First-principles data

At the DFT (r2SCAN) level, SrBeO₄H₄ (No. 142) shows a formation energy of -1.9 eV per atom. According to r2SCAN+U, MoAmEu₂O₆ (No. 2) has a formation energy of -2.9 eV per atom. According to DFT (r2SCAN), AuNbHf (No. 129) has a formation energy of -0.4 eV per atom. At the DFT (r2SCAN) level, SnZnAg₂Ba (No. 44) shows a formation energy of -0.3 eV per atom. According to DFT (r2SCAN), Zn₂Sr₃Ba₂ (No. 65) has a formation energy of -0.1 eV per atom. According to DFT (r2SCAN), SrInGe (Pnma) has a formation energy of -0.6 eV per atom. At the r2SCAN+U level, NbCo₃O₈ (No. 1) shows a formation energy of -1.5 eV per atom. At the DFT (r2SCAN) level, Ga₂Pd₂Ba (No. 14) shows a formation energy of -0.7 eV per atom. At the DFT (r2SCAN) level, Cu₈CaP₄ (No. 87) shows a formation energy of -0.3 eV per atom. At the DFT (r2SCAN) level, CaAu2In3 (Pmc21) shows a formation energy of -0.5 eV per atom. According to r2SCAN+U+rVV10, VCuRb₂I₆ (No. 5) has a formation energy of -0.9 eV per atom. According to DFT (r2SCAN), TaLa₂KO₆ (No. 12) has a formation energy of -3.4 eV per atom. According to r2SCAN+U, Cr₂GaCoO₆ (No. 146) has a formation energy of -2.0 eV per atom. According to r2SCAN+U, MoCrCsF₆ (No. 15) has a formation energy of -2.8 eV per atom. At the DFT (r2SCAN) level, Yb4Ge3O9F6 (Cmcm) shows a formation energy of -3.1 eV per atom. At the DFT (r2SCAN) level, BiSrBa₂O₆ (No. 163) shows a formation energy of -2.1 eV per atom. At the DFT (r2SCAN) level, K6HfF12 (R-3) shows a formation energy of -3.0 eV per atom. At the DFT (r2SCAN) level, Ir₃Bi₇O₁₈ (No. 8) shows a formation energy of -1.1 eV per atom. According to r2SCAN+U, FeBaSi₄O₁₀ (No. 129) has a formation energy of -3.0 eV per atom. At the DFT (r2SCAN) level, TiPdO₄ (No. 109) shows a formation energy of -1.9 eV per atom. At the DFT (r2SCAN) level, Zn₂TiHf₃ (No. 123) shows a formation energy of -0.1 eV per atom. According to r2SCAN+rVV10, Ra2NF (R-3m) has a formation energy of -1.8 eV per atom. According to DFT (r2SCAN), UB₁₂ (uranium dodecaboride) (No. 225) has a formation energy of -0.3 eV per atom. Measurements on it find a formation enthalpy of -0.3452 eV/atom (298 K). At the DFT (r2SCAN) level, heidornite (Na₂Ca₃B₅O₁₈S₂H₂Cl) shows a formation energy of -2.4 eV per atom.